When MgV2O4 in I41/a is calculated with r2SCAN+U, the spacing between the uppermost valence band and the next one of like spin is 0.00 eV. When CsO19P5V3 in Cm is calculated with r2SCAN+U, the effective density of states for holes at T = 300 K is 2.2e+20 per cm³, the spacing between the uppermost valence band and the next one of like spin is 0.11 eV and the magnitude of the VBM offset between spin channels is 1.28 eV. We ran r2SCAN on La6GaAl intermetallic in I4/mmm and found that its elastic stiffness constant C11 is 52.7 GPa, its elastic stiffness constant C12 is 23.6 GPa, its elastic stiffness constant C13 is 29.4 GPa, its elastic stiffness constant C33 is 37.8 GPa, its elastic stiffness constant C44 is 33.7 GPa and its elastic stiffness constant C66 is 13.9 GPa. We ran r2SCAN on Mg4Ni3In8 intermetallic in P-4m2 and found that its reflectivity at 450 nm is 72 %, its reflectivity at 550 nm is 71 %, its reflectivity at 633 nm is 76 % and its reflectivity at 650 nm is 77 %.